Calculated properties

With r²SCAN, we obtain for HfLuO6Ta (No. 2) an average volume per atom of 11.8 A^3/atom.

Calculations on BrCl3V2 (No. 166) with r²SCAN yield an average volume per atom of 23.0 A^3/atom.

Calculations on ScBr3 (scandium bromide) (No. 167) with r2SCAN+rVV10 yield an average volume per atom of 28.2 A^3/atom.

Calculations on B6Fe4O13 (No. 186) with r2SCAN+U yield an average volume per atom of 8.7 A^3/atom.